With HSE06-D3(BJ)//r2SCAN+rVV10, we obtain for the ligand transfer F* + AlCl2(CH3) → Cl* + AlFCl(CH3), which hands Cl to a top In atom (originally bonded to 6 F) on InF3(01-12) surface (A = 1.17 nm² per surface cell) (remark: not checked against measurements; the path is probably at a poor site) a ΔE_rxn (separated reactants → separated products) of -0.61 eV, a ΔE_rxn (separated reactants → adsorbed products, before desorption) of -1.94 eV and an E_des of the gaseous product of 1.33 eV.
With RPBE//rev-vdW-DF2, we obtain for BH3* dissociating to BH2* + H* on Rh(111) at 2.5 Me-amd/nm² (1.57 nm² cell, Me-amd: N,N'-dimethylacetamidinate) (remark: not checked against measurements) a reaction energy at infinite separation of the adsorbed species of -0.19 eV.
Calculations on CHCHC(C)CHCH* dissociation into CHCHCCHCH* and C* on Si-terminated HfSi(210), cell axes b < c < a with rev-vdW-DF2 (remark: not checked against measurements; the surface itself rearranges) yield a reaction energy at infinite separation of the adsorbed species of 0.15 eV.
Calculations on the reaction CH3CH2I* → CH3CHI* + H* on Ir(111) precovered with 2.9 PF3 per nm² (1.03 nm² cell) with optB88-vdW//rev-vdW-DF2 (remark: not checked against measurements; an adsorbed state may be short-lived) yield a reaction energy at infinite separation of the adsorbed species of 0.28 eV.
With rev-vdW-DF2, we obtain for the reaction CH3NH2* → CH3* + NH2* on Al-terminated NiAl(100) (remark: not checked against measurements) a reaction energy at infinite separation of the adsorbed species of -1.58 eV.
Calculations on the etch step *Al + *NH2 + HCl(g) → *Al-Cl + NH3(g) (HCl turning NH2 into NH3; once the site has reacted with 1 HCl) on (10-10) surface of AlN with one OH bonded to each outermost aluminum atom and one H to each outermost nitrogen atom (0.93 nm² slab model) with RPBE//r2SCAN+rVV10 (remark: not checked against measurements; other bonds change too; the surface is metastable, as it has a lower form) yield a net energy change from separated reactants to separated products at the best site located of -0.18 eV.
Calculations on SiF* → F* + Si* on Pt(111) with optB88-vdW//rev-vdW-DF2 (remark: not checked against measurements) yield a reaction energy at infinite separation of the adsorbed species of 2.45 eV.
With r2SCAN+rVV10//rev-vdW-DF2, we obtain for the reaction AlCpCl2* → AlCpCl* + Cl* on Al-terminated D023-ZrAl3(110) (remark: this method puts whole depositions too far uphill) a reaction energy at infinite separation of the adsorbed species of 0.00 eV.